Crystal & Symmetry & Case & Method & Theoretical smallest valence-to-conduction band gap at the same k-point [eV] \\
\hline
La2ScAlO6 (lanthanum scandium aluminum oxide) & P4/mmm & - & HSE06 hybrid DFT & 4.363 \\
Cu2WS4 & - & sheet, +2% biaxial strain in its plane & GGA-PBEsol & 1.969 \\